AlCo3 (P-6m2), (11-20) facet, film thickness 5.1 Å by PBEsol+DMFT → largest lasting moment of a d shell in the paramagnet 1.431 μB, largest instantaneous moment of a d shell 1.808 μB, mass enhancement of the quasiparticles 2.874
monoclinic tantalum(IV) telluride (C2/m) by v2-sregTM → density of states within about 0.4 eV of the Fermi level 0.387 states/eV per atom
Al5Co3Ru2 (P4/mmm), (110) facet, film thickness 8.2 Å by HSE06 hybrid DFT → density of states within about 0.2 eV of the Fermi level 0.355 states/eV per atom
Nb11Ti (P2/m) by DFT (PBEsol) → calculated band gap 0.00 eV
HgSb2 (I41/amd), (110) facet, film thickness 6.2 Å by DFT-LDA → work function 4.63 eV
Zn2CuAg (Imma) by HSE06 hybrid DFT → volume 14.7 Å³ per atom
O8Ti3V (P2/m), substitutional N impurity at the O site (site 4 of 4), substituted fraction x = 1/32 by r2SCAN+D3(BJ) → net spin moment of the cell 3 μB, largest spin moment on one atom 0.852 μB
HfRuSi (Pnma) by OFR2 (remark: doubtful: it includes the strain energy of another functional's geometry) → energy of formation -0.91 eV per atom
Au8Pd3 (C2/m) by r2SCAN+SOC → density of states within about 0.4 eV of the Fermi level 0.312 states/eV per atom
Ca6GaZn5 (C2/m), substitutional Al impurity at the Zn site (site 2 of 3), substituted fraction x = 1/15 by DFT (PBEsol) → density of states within about 0.4 eV of the Fermi level 0.590 states/eV per atom
Fe3Co2Pt4Ni (Pmm2), (110) surface, 4.3 Å film by DFT (PBEsol) → surface energy 2.08 J/m²
TiS3 (P21/m), Ru substituting for Ti, 1 in 8 by HSE06 hybrid DFT → calculated widest gap near the Fermi level 1.434 eV, calculated gap between filled and empty levels 1.434 eV [expt.: undoped TiS3 (P21/m): band gap = 1.3 eV]
cubic cadmium(II) telluride (F-43m), substitutional Sr impurity at the Cd site, substituted fraction x = 1/16 by DD-RSH-CAM → calculated widest gap near the Fermi level 1.952 eV, calculated gap between filled and empty levels 1.952 eV [expt.: undoped CdTe (cubic, F-43m): band gap = 1.44 eV (direct)]
ordered Na0.5Li0.5BeAs (P-3m1), (11-20) facet, film thickness 7.6 Å by sX-LDA → electron affinity 3.19 eV
Ga2Mg (P63/mmc), (0001) facet, film thickness 13.6 Å by optB88-vdW (remark: doubtful) → density of states within about 0.2 eV of the Fermi level 0.428 states/eV per atom
InN3ScY (P4/nmm), (100) facet, film thickness 8.3 Å by HSE06 hybrid DFT → ionization potential 3.90 eV